DFT results

ZrPN3 [C2/c], (22-1) surface, ending in 2 N over N; r2SCAN meta-GGA; specific surface energy 1.29 J/m²